crystal, space group, functional, mean interband ε″ (800–2500 nm)
tetragonal GaAg2Ca5, "I4/mcm, no. 140", r²SCAN, 37
orthorhombic ZnRh3La3, "Cmcm, no. 63", r²SCAN, 38